Simulation summary

amorphous InZnO_x (In/Zn = 5/1), In atom (bonded to 5 O; 3.84 Å from the defect) at an O vacancy holding one H (charge +1; as H on metal; the missing O was bonded to 1 In and 2 Zn; nearest metals Zn at 1.8 Å, Zn at 1.9 Å, In at 2.0 Å, In at 3.2 Å and In at 3.7 Å) by HSE06 on r²SCAN geometries (remark: such values missed their lab check, which had only other elements; a learned potential made the glass) → quadrupole coupling C_Q of ¹¹⁵In 201 MHz
amorphous InGaO_x (In/Ga = 2/1), In atom (bonded to 6 O at 2.06 to 2.46 Å), sample 7, generated by quenching, no defect introduced by r²SCAN with semicore states (remark: such values missed their lab check, which had only other elements; a learned potential made the glass; the sign means little, as η is near 1) → quadrupole coupling C_Q of ¹¹⁵In 228 MHz
amorphous In-Zn oxide (In:Zn = 2:1), In atom (bonded to 5 O; to 6 O without the defect; 2.61 Å from the defect) at interstitial H (charge -1; as a hydroxyl; nearest metals In at 2.5 Å, Zn at 2.5 Å, In at 2.6 Å, In at 2.7 Å and In at 3.0 Å) by r2SCAN (remark: such values missed their lab check, which had only other elements; a learned potential made the glass; it may ionize in a larger cell; metals trap two of the electrons, and in HSE06 such forms are almost never as stable as charge +1) → quadrupole coupling C_Q of ¹¹⁵In 252 MHz, field-gradient asymmetry η 0.41
amorphous In2O3, In atom (bonded to 6 O; 3.95 Å from the defect) at an O vacancy (charge +2; the missing O was bonded to 3 In; nearest metals In at 2.1 Å, In at 2.2 Å, In at 2.5 Å, In at 3.4 Å and In at 3.8 Å) by LAK on r²SCAN geometries (remark: such values missed their lab check, which had only other elements; a learned potential made the glass) → quadrupole coupling C_Q of ¹¹⁵In 160 MHz
non-crystalline In–Ga–Zn oxide with [In]:[Ga]:[Zn] = 10:1:1, In atom (bonded to 6 O at 2.13 to 2.27 Å), sample 6, generated by quenching, no defect introduced by r²SCAN with semicore states (remark: such values missed their lab check, which had only other elements; a learned potential made the glass) → quadrupole coupling C_Q of ¹¹⁵In -152 MHz
non-crystalline In–Ga–Zn oxide with [In]:[Ga]:[Zn] = 2:3:1, In atom (bonded to 6 O; 2.98 Å from the defect) at interstitial H (charge +1; as a hydroxyl; nearest metals Zn at 2.3 Å, Zn at 2.4 Å, Ga at 2.4 Å, Ga at 2.5 Å and In at 3.0 Å) by HSE06 on r²SCAN geometries (remark: such values missed their lab check, which had only other elements; a learned potential made the glass) → quadrupole coupling C_Q of ¹¹⁵In 229 MHz
amorphous In-Ga-Zn oxide (In:Ga:Zn = 2:1:1), In atom (bonded to 5 O and 1 H; to 5 O without the defect; 2.08 Å from the defect) at interstitial H (charge -1; as H on metal; nearest metals In at 1.8 Å, In at 2.1 Å, In at 2.8 Å, Ga at 3.1 Å and In at 3.2 Å) by LAK on r²SCAN geometries (remark: such values missed their lab check, which had only other elements; a learned potential made the glass; usually not the lowest form at this charge) → quadrupole coupling C_Q of ¹¹⁵In -127 MHz
non-crystalline In–Ga–Zn oxide with [In]:[Ga]:[Zn] = 3:1:1, In atom (bonded to 4 O; to 5 O without the defect; 2.43 Å from the defect) at an O vacancy (charge 0; the missing O was bonded to 4 In; nearest metals In at 1.8 Å, In at 2.1 Å, In at 2.4 Å, In at 2.6 Å and In at 3.8 Å) by LAK on r²SCAN geometries (remark: such values missed their lab check, which had only other elements; a learned potential made the glass) → quadrupole coupling C_Q of ¹¹⁵In -317 MHz
amorphous InGaO_x (In/Ga = 1/1), In atom (neighbours O at 2.10, 2.11, 2.17, 2.18, 2.19 and 2.21 Å; nearest metal Ga at 3.12 Å; 2.53 Å from the defect) at interstitial H (charge +1; as a hydroxyl; nearest metals In at 2.5 Å, Ga at 2.7 Å, In at 2.7 Å, In at 2.8 Å and Ga at 2.9 Å) by HSE06 on r²SCAN geometries (remark: such values missed their lab check, which had only other elements; a learned potential made the glass) → quadrupole coupling C_Q of ¹¹⁵In 113 MHz, field-gradient asymmetry η 0.65
amorphous In-Ga oxide (In:Ga = 1:2), In atom (bonded to 5 O and 1 H; to 6 O without the defect; 2.00 Å from the defect) at an O vacancy with one H 2.7 Å away (charge -1; as H on metal; the missing O was bonded to 1 In and 2 Ga; the metals nearest to the vacant site are Ga at 0.8 Å, In at 2.3 Å, Ga at 2.8 Å, Ga at 3.2 Å and Ga at 3.5 Å) by r2SCAN (remark: such values missed their lab check, which had only other elements; a learned potential made the glass; metals trap two of the electrons, and in HSE06 such forms are almost never as stable as charge +1; the sign means little, as η is near 1) → quadrupole coupling C_Q of ¹¹⁵In -116 MHz, field-gradient asymmetry η 0.97
amorphous In-Ga-Zn oxide (In:Ga:Zn = 1:4:1), In atom (bonded to 6 O; 3.98 Å from the defect) at an O vacancy holding one H (charge -1; as H on metal; the missing O was bonded to 3 Ga; nearest metals Ga at 1.5 Å, Ga at 2.1 Å, Ga at 2.4 Å, Ga at 3.7 Å and Ga at 3.8 Å) by HSE06 on r²SCAN geometries (remark: such values missed their lab check, which had only other elements; a learned potential made the glass; metals trap two of the electrons, and in HSE06 such forms are almost never as stable as charge +1) → quadrupole coupling C_Q of ¹¹⁵In 238 MHz
non-crystalline In–Ga–Zn oxide with [In]:[Ga]:[Zn] = 3:2:1, In atom (bonded to 6 O; 3.08 Å from the defect) at interstitial H (charge -1; as H on metal; nearest metals In at 1.9 Å, In at 2.2 Å, In at 2.7 Å, In at 2.8 Å and Ga at 2.9 Å) by r2SCAN (remark: such values missed their lab check, which had only other elements; a learned potential made the glass; usually not the lowest form at this charge) → quadrupole coupling C_Q of ¹¹⁵In 169 MHz, field-gradient asymmetry η 0.41
amorphous In-Zn oxide (In:Zn = 1:1), In atom (bonded to 5 O at 2.09 to 2.38 Å), defect-free, quenched sample 7 by LAK on r²SCAN geometries (remark: such values missed their lab check, which had only other elements; a learned potential made the glass) → quadrupole coupling C_Q of ¹¹⁵In -192 MHz
non-crystalline In–Ga–Zn oxide with [In]:[Ga]:[Zn] = 2:1:2, In atom (bonded to 6 O; 3.78 Å from the defect) at an O vacancy holding one H (charge -1; as H on metal; the missing O was bonded to 3 In and 1 Ga; nearest metals Ga at 1.8 Å, In at 2.2 Å, In at 2.4 Å, In at 2.5 Å and Ga at 3.4 Å) by HSE06 on r²SCAN geometries (remark: such values missed their lab check, which had only other elements; a learned potential made the glass; it may ionize in a larger cell; metals trap two of the electrons, and in HSE06 such forms are almost never as stable as charge +1) → quadrupole coupling C_Q of ¹¹⁵In -278 MHz
amorphous InZnO_x (In/Zn = 1/2), In atom (bonded to 6 O; to 5 O without the defect; 3.86 Å from the defect) at interstitial H (charge -1; as a hydroxyl; nearest metals Zn at 2.5 Å, Zn at 2.5 Å, In at 2.7 Å, In at 2.9 Å and Zn at 3.0 Å) by r2SCAN (remark: such values missed their lab check, which had only other elements; a learned potential made the glass; it may ionize in a larger cell; metals trap two of the electrons, and in HSE06 such forms are almost never as stable as charge +1; includes a lasting rearrangement of the glass) → quadrupole coupling C_Q of ¹¹⁵In 92 MHz, field-gradient asymmetry η 0.60
amorphous In-Ga-Zn oxide (In:Ga:Zn = 4:1:1), In atom (bonded to 5 O at 2.05 to 2.26 Å), defect-free, quenched sample 7 by LAK on r²SCAN geometries (remark: such values missed their lab check, which had only other elements; a learned potential made the glass) → quadrupole coupling C_Q of ¹¹⁵In -182 MHz